- La2Ir3Pd2B4 (No. 69): r2SCAN Pd 4d orbital occupancy per atom 9.1, band center ε_4d − EF of occupied Pd states -4.06 eV, B 2p orbital occupancy per atom 2.4, band center ε_2p − EF of occupied B states -4.48 eV
- Ba4AlNbO8 (No. 65): r2SCAN O 2p orbital occupancy per atom 5.2, occupied O 2p band center relative to the valence band maximum -1.99 eV
- WPd6Pt (Amm2): r2SCAN W 5d orbital occupancy per atom 4.6, band center ε_5d − EF of occupied W states -3.46 eV, Pd 4d orbital occupancy per atom 9.3, band center ε_4d − EF of occupied Pd states -3.01 eV, Pt 5d orbital occupancy per atom 8.9, band center ε_5d − EF of occupied Pt states -3.67 eV
- C10H13NO5 (P-1): r2SCAN+rVV10 N 2p orbital occupancy per atom 3.9, occupied N 2p band center relative to the valence band maximum -7.24 eV